Simulation summary

According to r2SCAN, a dilute Mn impurity in Cu3Ti-type SnCu₃ (remark: it replaces Sn) has an enthalpy of solution at saturation of 0.26 eV, a relaxation volume ΔV_rel of -6.0 Å³ per solute atom and a magnetic moment m of the solute of 4.1 μ_B.